Computed values

When UFeGa5 in P4/mmm is calculated with mBEEF (remark: doubtful), the net magnetic moment μ is 0.15 μB per atom.
When Mn₆NiBi₂ in P6̄2m, No. 189 ((101̄0) in-plane biaxial strain of -3%, no out-of-plane cell relaxation) is calculated with optB88-vdW, the net magnetic moment μ is 0.03 μB per atom.
We ran optB88-vdW+U on Mn₃WO₆ in R3̄, No. 148 (remark: not the ground state) and found that its net magnetic moment μ is 1.50 μB per atom.
We ran r2SCAN+rVV10 on RhFe₇ in Fm3̄m, No. 225 and found that its net magnetic moment μ is 2.63 μB per atom.
We ran PBEsol on Fe₃As₂O₈ in P1̄, No. 2 (+2% isotropic strain within the (001) plane) and found that its net magnetic moment μ is 0.92 μB per atom.
When Fe₃CoPtNi₇ in Pmmm, No. 47 (+1% isotropic strain within the (001) plane) is calculated with PBEsol, the net magnetic moment μ is 1.26 μB per atom.
We ran rev-vdW-DF2 on Sc₃VIr₄ in R3̄m, No. 166 and found that its net magnetic moment μ is 0.23 μB per atom.
When Ti₂FeIr in P4/mmm, No. 123 is calculated with rSCAN, the net magnetic moment μ is 0.19 μB per atom.
When CuMn₂Se₄ in Fd3̄m, No. 227 (spin arrangement: tetrahedral) is calculated with HSE06, the net magnetic moment μ is 0.00 μB per atom.
When Ti3VS3Se5 in P3m1 (+3% uniaxial strain along [1-100], other dimensions held) is calculated with BEEF-vdW, the net magnetic moment μ is 0.09 μB per atom.
We ran HSE06 on Mn₂Pt₃Ni₃ in Cm, No. 8 (remark: not the ground state) and found that its net magnetic moment μ is 1.44 μB per atom.
When Co₆BSnPb in F4̄3m, No. 216 is calculated with AM05, the net magnetic moment μ is 0.21 μB per atom.